First-principles data

cubic ScAl in Pm-3m, V_Sc–Cl complex, Cl coordinated by 1 Al and 4 Sc, one Al displaced from its own site onto the Sc sublattice, vacancy formation energy included, Cl referenced to Cl₂ gas and removed Sc to elemental Sc by PBEsol on rescaled r²SCAN geometries (remark: not checked against measurements) → solution energy without ZPE correction 0.96 eV, E_sol incl. r2SCAN ZPE 0.99 eV
amorphous TiN with one added Li atom, inserted into the largest voids, then relaxed, average over sites by r2SCAN meta-GGA (remark: not checked against measurements; a learned potential made the glass; the glass settled further at some sites) → E_sol (ref. bulk Li) -0.51 eV
one additional In atom in an amorphous SiOₓ network with x = 1.5, q = +1, midgap Fermi level, mean over the most stable site in each supercell by r2SCAN meta-GGA (remark: not checked against measurements; the glass is a bond-switching model) → E_sol (ref. bulk In) 1.17 eV, incorporation energy relative to an isolated In atom -1.22 eV
tetragonal Mo₂N in I4₁/amd, silicon interstitial by r2SCAN meta-GGA (remark: not checked against measurements; the host's order may not be its lowest; the perfect host can distort, which makes this less sure; a lower, rearranged form of the interstitial may be missing; a lower, disordered structure isn't counted) → dissolution energy of Si, referenced to bulk Si 3.29 eV
cubic TiC in Fm-3m, tungsten interstitial by RPBE on r²SCAN geometries (remark: not checked against measurements; a lower, disordered structure isn't counted; it pushes an atom of Ti off its site) → dissolution energy of W, referenced to bulk W 8.53 eV
amorphous WO₃ with one added K atom, q = +1, midgap Fermi level, mean over the most stable site in each supercell by HSE06 on r²SCAN geometries (remark: not checked against measurements; a learned potential made the glass) → incorporation energy relative to an isolated K atom -6.04 eV
cubic TiN in Fm-3m, lithium substituting for titanium by PBEsol on r²SCAN geometries (remark: not checked against measurements) → defect formation energy of dissolved Li, chemical potentials fixed by bulk Li and bulk Ti 1.60 eV
tetragonal TiAl₃ in I4/mmm, iron substituting for aluminum, lowest-energy inequivalent site, rich limits bounded by the elemental phases or spontaneous vacancy formation, competing compounds not considered by RPBE on r²SCAN geometries (remark: not checked against measurements) → dissolution energy of Fe from bulk Fe (Ti-rich) 0.53 eV, dissolution energy of Fe from bulk Fe (Al-rich) 1.04 eV